ruthenium cluster (2 atoms) on SiO2 (α-cristobalite, (101) surface, 4.9 NH2 per nm²), putative global minimum, unreacted with the surface
functional: r2SCAN+rVV10
remark: this method missed its lab check; may include a change of the surface itself; an atom lies within the surface; the surface is metastable, as it has a lower form
binding energy per atom against isolated adatoms (positive if bound): 0.78 eV
energy to detach one atom as an isolated adatom: 1.55 eV

a 5-atom Bi cluster on Si(111), with one H on each top Si atom, lowest form found, unreacted with the surface
functional: GGA-PBEsol
remark: the same calculation in r2SCAN+rVV10 missed its lab check; rests on an intact structure that is metastable against reacting with the surface
binding energy per atom against isolated adatoms (positive if bound): 2.16 eV
energy to detach one atom as an isolated adatom: 1.63 eV

3-atom bismuth cluster on oxygen-covered Ru(0001) (1/4 monolayer, hcp hollows, 2×2), putative global minimum, unreacted with the surface
functional: GGA-PBEsol
remark: the same calculation in r2SCAN+rVV10 missed its lab check
binding energy per atom against isolated adatoms (positive if bound): -0.02 eV
energy to detach one atom as an isolated adatom: 0.12 eV
binding energy per atom against free atoms (positive if bound): 4.03 eV